Formula; Symmetry; Theory; Result
ZnGa2Te2Se2; P1; r2SCAN+rVV10; "elastic constant (C24) -8.0 GPa; elastic constant (C25) 0.9 GPa; elastic constant (C26) 0.5 GPa; elastic constant (C34) -7.3 GPa; elastic constant (C35) -0.6 GPa; elastic constant (C36) 0.0 GPa"
Cs2Pb(SeO3)2; R-3m; HSE; calculated band gap 4.29 eV
Pd4CuAl5; P4/mmm; r²SCAN; "wavelength (dip in reflectance) 550 nm; reflectance (dip in reflectance) 37 %"
C34H28O2; P-1; r2SCAN+rVV10; "electron mass (at 21° from [101]) 3.3 m_e; electron mass (at 9° from [1−1−1]) 18 m_e; electron mass (at 12° from [110]) 28 m_e"